DFT results

Q: What does rev-vdW-DF2 give for the band of the O-H stretch of OH bonded to Si (one mode per cell) at the reacting site after the step Hf-O-H* + ZrCl4 → Hf-O-ZrCl3* + HCl (earlier: HfCl4 binds at O-H and loses Cl as HCl, then H2O replaces the grafted group's Cl with OH, releasing HCl (three times)) on α-cristobalite SiO2(101) with 4.9 single silanols per nm² (1.6 nm² cell) (remark: not checked against measurements; the product may have lower forms)?
A: The absolute IR intensity A per cell (E-field perpendicular to the surface) is 2.3 km/mol.

Q: What does GGA-PBEsol give for the band of the bend of OH bonded to Si (mixed with the Si-O stretch of OH bonded to Si; 3 modes per cell) at the reacting site before the step O-H* + HfCl4 → O-HfCl3* + HCl on Si(100)-(2×1), with one OH and one H on each dimer, and every OH on the same side of the row (1.2 nm² cell) (remark: not checked against measurements)?
A: The absolute IR intensity A per cell (E-field perpendicular to the surface) is 40 km/mol.

Q: What does GGA-PBEsol give for the band of the free N-H stretch of hydrogen-bonded NH2 bonded to Si (the lower in wavenumber of 2 such; one mode per cell) at the reacting site after the step N-HfCl(NH2)2* + NH3 → N-Hf(NH2)3* + HCl (earlier: HfCl4 binds at N-H and loses Cl as HCl, then NH3 replaces the grafted group's Cl with NH2, releasing HCl (twice)) on NH$_2$/NH-terminated β-Si$_3$N$_4$(0001) (6.0 NH$_2$ nm⁻², 6.0 NH nm⁻²) (1.5 nm² surface cell) (remark: not checked against measurements; the product may have lower forms)?
A: The absolute IR intensity A per cell (E-field perpendicular to the surface) is 0.0 km/mol.

Q: What does r2SCAN+rVV10 give for the band of the symmetric Si-Cl stretch of Cl bonded to Si (mixed with the Si-Cl stretch of Cl bonded to Hf and Si; one mode per cell) at the reacting site after the step SiCl4 → SiCl3* + Cl* on bare monoclinic HfO2(-111) (1.3 nm² cell) (remark: not checked against measurements; the product may have lower forms)?
A: The absolute IR intensity A per cell (E-field perpendicular to the surface) is 22 km/mol.